Computed values

Task: estimate the DFT (PBEsol) result for SrNiSeO6 [P312] (on the lattice of SrNiTeO6).
Answer: minimum optical phonon frequency ω_min at the Γ point (imaginary modes negative) 108.9 cm^-1

Q: What does DFT (PBEsol) give for CaLi2Na2P2 [R-3m] (-2.4% strain applied along the [1-100] axis)?
A: The minimum optical phonon frequency ω_min at the Γ point (imaginary modes negative) is 132.4 cm^-1.

Task: estimate the hybrid DFT (HSE06) result for Ga3AlAs2Bi2 [P3m1].
Answer: theoretical E_gap 0.00 eV

Q: What does DFT (PBEsol) give for RhCr [P4/mmm]?
A: The bulk modulus is 292 GPa.